At the r²SCAN+rVV10 level, cesium tin sulfide (CsSnS3) (P-1, #2) shows an energy of formation of -0.88 eV per atom.
According to a symmetry test for piezoelectricity, potassium tin fluoride (K2SnF6) (P-3m1, #164) has a largest harvesting figure e31,f²/ε of 0.0 GPa, a hydrostatic piezoelectric coefficient of 0.0 pC/N, a largest piezoelectric shear coefficient of 0.0 pC/N and a largest coupling of a shear thickness vibration of 0.0 %.
According to DFT (r2SCAN), calcium platinum silicide (CaPt3Si2) (P6/mmm, #191) has an energy of formation of -0.90 eV per atom.
At the DFT (r2SCAN) level, the Zr-Sn compound Zr3Sn (Cmcm, #63) shows a density of 7.31 g/cm³, an energy above competing phases of 29 meV/atom, a cohesive energy of 5.48 eV/atom and a states at Fermi level of 0.64 per eV per atom.